Simulation summary

CHGNet 0.3.0 (machine-learned potential) predicts that the (001) face of iron monoboride (FeB) (space group Pnma) (film thickness 4.0 Å) has a specific surface energy of 1.87 J m⁻².
BEEF-vdW gives the (010) face of Li2NbO3 (space group C2/m) (film thickness 8.8 Å) an E_vac − E_VBM of 4.53 eV.
r2SCAN+rVV10 gives a Fe substitutional on Ti (FeTi) in MgLu2TiO6 (space group P21/c) (1 out of 4) a total spin magnetic moment of the cell of 4 Bohr magnetons and a maximum spin magnetic moment on a single atom of 3.244 Bohr magnetons.
MACE-MPA-0 (machine-learned potential) predicts that MoRh2Ni (space group Amm2) has a cell volume per atom of 13.7 Å3/atom.
HISS predicts that the (110) surface of Zr3Ag5 (space group P4/mmm) (11.8 Å film) has a D(E) averaged from about 0.2 eV below to about 0.2 eV above E_F of 0.464 states/eV per atom.
TPSS gives a S substitutional on O (SO) in 2H-silver aluminate (25% S substitution) a calculated ε(lowest unoccupied) − ε(highest occupied) of 0.000 eV.
optB88-vdW predicts that Nb4Pd7Pt5 (space group Cm) has a D(E) averaged from about 0.4 eV below to about 0.4 eV above E_F of 0.557 states/eV per atom.
PET-OMat-S (machine-learned potential) gives neutral antisite Co on the Mg sublattice (CoMg) in MgRhCoSi (space group F-43m) (32 atoms per supercell, pure elements as reference) a formation energy of 0.90 eV.